Calculated properties

Crystal & Space group & System & Theory & Remark & Result \\
\hline
3C-SiC & F-43m & interstitial Fe, neutral, 2 unpaired electrons, 1e20 defects/cm³ & HSE06 (partly with r²SCAN force constants) + T-matrix and Boltzmann transport & the same calculation in r2SCAN missed its lab check; leaves out scattering by the defect's spin or reorientation; may not be converged in the phonon mesh; from a small supercell, whose images affect the defect strongly & phonon thermal conductivity at 300 K including only the defect's force-constant perturbation and not its mass 261 W/mK \\
ZB AsGa & - & chlorine-on-arsenic substitution (Cl_As), q = +2, n_def = 1 × 10²⁰ cm⁻³, no scattering by free carriers & HSE06 (partly with r²SCAN force constants) + T-matrix and Boltzmann transport & the same calculation in r2SCAN missed its lab check on dopants that give free carriers; rough, as a distortion around the defect is nearly unstable & lattice thermal conductivity κL at 300 K in the mass-only approximation for defect scattering 42.3 W/mK \\
bixbyite In2O3 & - & platinum-on-indium substitution (Pt_In), S6 site of the In sublattice, net charge +1, ignoring scattering by free electrons and holes & PBEsol (partly with r²SCAN force constants) + T-matrix and Boltzmann transport & the same calculation in r2SCAN missed its lab check on dopants that give free carriers; the defect's scattering is probably a little low & lattice contribution to the thermal conductivity at 300 K with 1 × 10¹⁷ defects per cm³ 12.8 W/mK; κL at 300 K with 1 × 10¹⁸ defects/cm³ 12.8 W/mK; 300 K lattice thermal conductivity at a defect density of 1E19 cm-3 12.7 W/mK; lattice contribution to the thermal conductivity at 300 K with 1 × 10²⁰ defects per cm³ 12.0 W/mK; κ_lat(300 K) at a defect concentration of 1×10²¹ cm⁻³ 8.55 W/mK \\
wurtzite AlN & P63mc & germanium-on-aluminum substitution (Ge_Al), charge state -1, free-carrier scattering neglected, directionally averaged & r²SCAN + T-matrix and Boltzmann transport & this method missed its lab check on dopants that give free carriers; the defect's scattering is probably a little low & lattice contribution to the thermal conductivity at 300 K with 1 × 10¹⁷ defects per cm³ 341 W/mK; κL at 300 K with 1 × 10¹⁸ defects/cm³ 323 W/mK; 300 K lattice thermal conductivity at a defect density of 1E19 cm-3 246 W/mK; lattice contribution to the thermal conductivity at 300 K with 1 × 10²⁰ defects per cm³ 105 W/mK; κ_lat(300 K) at a defect concentration of 1×10²¹ cm⁻³ 29.9 W/mK \\
GaInO4Zn & R3m & arsenic-on-gallium substitution (As_Ga), direction-averaged, ordered cell, neutral charge state, n_def = 1×10^20 cm^-3 & PBEsol (partly with r²SCAN force constants) + T-matrix and Boltzmann transport & the same calculation in r2SCAN missed its lab check; the real, disordered material conducts heat much less well & lattice thermal conductivity κL at 300 K for a boundary mean free path of 20 nm 4.55 W/mK; lattice thermal conductivity κL at 300 K for a boundary mean free path of 100 nm 7.27 W/mK; lattice thermal conductivity κL at 300 K for a boundary mean free path of 1000 nm 11.8 W/mK \\
sapphire (Al2O3) & - & hafnium-on-aluminum substitution (Hf_Al), charge state +1, free-carrier scattering neglected, defect concentration 1 × 10²⁰ cm⁻³, directionally averaged & HSE06 (partly with r²SCAN force constants) + T-matrix and Boltzmann transport & the same calculation in r2SCAN missed its lab check on dopants that give free carriers; may not be converged in the phonon mesh & lattice thermal conductivity κL at 300 K in the mass-only approximation for defect scattering 26.7 W/mK \\
c-AsB & - & chromium at an interstitial site (Cr_i), electrically neutral & HSE06 (partly with r²SCAN force constants) + T-matrix and Boltzmann transport & the same calculation in r2SCAN missed its lab check; from a small supercell, whose images affect the defect strongly & lattice contribution to the thermal conductivity at 300 K with 1 × 10¹⁷ defects per cm³ 1550 W/mK; κL at 300 K with 1 × 10¹⁸ defects/cm³ 1140 W/mK; 300 K lattice thermal conductivity at a defect density of 1E19 cm-3 407 W/mK; lattice contribution to the thermal conductivity at 300 K with 1 × 10²⁰ defects per cm³ 125 W/mK; κ_lat(300 K) at a defect concentration of 1×10²¹ cm⁻³ 50.8 W/mK \\
diamond cubic Si & Fd-3m & V on Si's site, charge -1, 2 unpaired electrons, no free-carrier scattering, 1e20 defects/cm³ & PBEsol (partly with r²SCAN force constants) + T-matrix and Boltzmann transport & the same calculation in r2SCAN missed its lab check on dopants that give free carriers; leaves out scattering by the defect's spin or reorientation; from a small supercell, whose images affect the defect strongly & lattice thermal conductivity κL at 300 K in the mass-only approximation for defect scattering 108 W/mK; phonon thermal conductivity at 300 K with defect-induced force-constant changes but no mass difference 73.6 W/mK \\
alpha-Ga2O3 & R-3c & boron-on-gallium substitution (B_Ga), uncharged defect, boron relaxed away from the ideal site, mean over crystal directions & r²SCAN + T-matrix and Boltzmann transport & this method missed its lab check; the change in the bonds probably reaches beyond the atoms calculated & lattice contribution to the thermal conductivity at 300 K with 1 × 10¹⁷ defects per cm³ 16.3 W/mK; κL at 300 K with 1 × 10¹⁸ defects/cm³ 16.3 W/mK; 300 K lattice thermal conductivity at a defect density of 1E19 cm-3 16.0 W/mK; lattice contribution to the thermal conductivity at 300 K with 1 × 10²⁰ defects per cm³ 13.8 W/mK; κ_lat(300 K) at a defect concentration of 1×10²¹ cm⁻³ 8.17 W/mK \\
B4 OZn & - & fluorine-on-oxygen substitution (F_O), q = +1, n_def = 1 × 10²⁰ cm⁻³, no scattering by free carriers & HSE06 (partly with r²SCAN force constants) + T-matrix and Boltzmann transport & the same calculation in r2SCAN missed its lab check on dopants that give free carriers; the defect's scattering is probably a little low & lattice thermal conductivity perpendicular to the c axis at 300 K 44.7 W/mK; lattice thermal conductivity along the c axis at 300 K 44.8 W/mK \\
zincblende AlAs & - & carbon-on-aluminum substitution (C_Al), q = -1, n_def = 1 × 10²⁰ cm⁻³, no scattering by free carriers & r²SCAN + T-matrix and Boltzmann transport & this method missed its lab check on dopants that give free carriers; the defect's scattering is probably a little low & phonon thermal conductivity at 300 K with defect-induced force-constant changes but no mass difference 40.8 W/mK \\
cubic InP & F-43m & platinum-on-indium substitution (Pt_In), q = -1, n_def = 1 × 10²⁰ cm⁻³, no scattering by free carriers & HSE06 (partly with r²SCAN force constants) + T-matrix and Boltzmann transport & the same calculation in r2SCAN missed its lab check on dopants that give free carriers; rough, as its electronic state depends on the k-points; the force constants are rough & lattice thermal conductivity κL at 300 K in the mass-only approximation for defect scattering 34.4 W/mK \\
beta-N4Si3 & P63/m & platinum-on-silicon substitution (Pt_Si), charge state -4, off-center Pt, free-carrier scattering neglected, defect concentration 1×10²⁰ cm⁻³ & HSE06 (partly with r²SCAN force constants) + T-matrix and Boltzmann transport & the same calculation in r2SCAN missed its lab check on dopants that give free carriers; the defect's scattering is probably a little low; this method makes the pure crystal's conductivity far too high & lattice thermal conductivity perpendicular to the c axis at 300 K 34.2 W/mK; lattice thermal conductivity along the c axis at 300 K 60.5 W/mK \\
wurtzite BeO & P63mc & hafnium-on-beryllium substitution (Hf_Be), charge state +2, free-carrier scattering neglected, defect concentration 1 × 10²⁰ cm⁻³, directionally averaged & PBEsol (partly with r²SCAN force constants) + T-matrix and Boltzmann transport & the same calculation in r2SCAN missed its lab check on dopants that give free carriers; the defect's scattering is probably a little low; rough, as a distortion around the defect is nearly unstable & phonon thermal conductivity at 300 K with defect-induced force-constant changes but no mass difference 158 W/mK \\
cubic diamond (C) & - & - & HSE06 (partly with r²SCAN force constants) + Boltzmann transport (3- and 4-phonon and isotope scattering) & only informally compared with measurements & lattice thermal conductivity κL at 300 K for a boundary mean free path of 20 nm 79.2 W/mK; lattice thermal conductivity κL at 300 K for a boundary mean free path of 100 nm 322 W/mK; lattice thermal conductivity κL at 300 K for a boundary mean free path of 1000 nm 1290 W/mK \\
zincblende BP & F-43m & tantalum-on-boron substitution (Ta_B), off-centre Ta configuration with q = +2, phonon–electron scattering omitted & r²SCAN + T-matrix and Boltzmann transport & this method missed its lab check on dopants that give free carriers; rough, as it's largely extrapolated to long waves & κ_lat(300 K) at a defect concentration of 1×10²¹ cm⁻³ 25.1 W/mK \\
monoclinic ZrO2 & P21/c & H on O's site, threefold O site, charge +1, no free-carrier scattering, 1e20 defects/cm³, averaged over directions & HSE06 (partly with r²SCAN force constants) + T-matrix and Boltzmann transport & the same calculation in r2SCAN missed its lab check on dopants that give free carriers; the host's anharmonic force constants fit less well than usual & lattice thermal conductivity κL at 300 K in the mass-only approximation for defect scattering 11.0 W/mK \\
BN & F-43m & phosphorus-on-boron substitution (P_B), electrically neutral & PBEsol (partly with r²SCAN force constants) + T-matrix and Boltzmann transport & the same calculation in r2SCAN missed its lab check; from a small supercell, whose images affect the defect strongly & lattice contribution to the thermal conductivity at 300 K with 1 × 10¹⁷ defects per cm³ 866 W/mK; κL at 300 K with 1 × 10¹⁸ defects/cm³ 846 W/mK; 300 K lattice thermal conductivity at a defect density of 1E19 cm-3 705 W/mK; lattice contribution to the thermal conductivity at 300 K with 1 × 10²⁰ defects per cm³ 365 W/mK; κ_lat(300 K) at a defect concentration of 1×10²¹ cm⁻³ 138 W/mK \\
wurtzite GaN & - & ruthenium-on-gallium substitution (Ru_Ga), charge state +1, free-carrier scattering neglected, defect concentration 1 × 10²⁰ cm⁻³, directionally averaged & r²SCAN + T-matrix and Boltzmann transport & this method missed its lab check on dopants that give free carriers & lattice thermal conductivity κL at 300 K in the mass-only approximation for defect scattering 193 W/mK \\
zincblende AsIn & - & beryllium-on-indium substitution (Be_In), q = -1, n_def = 1 × 10²⁰ cm⁻³, no scattering by free carriers & PBEsol (partly with r²SCAN force constants) + T-matrix and Boltzmann transport & the same calculation in r2SCAN missed its lab check on dopants that give free carriers; the defect's scattering is probably a little low; the host's gap nearly or wholly closes in this functional & phonon thermal conductivity at 300 K with defect-induced force-constant changes but no mass difference 16.7 W/mK \\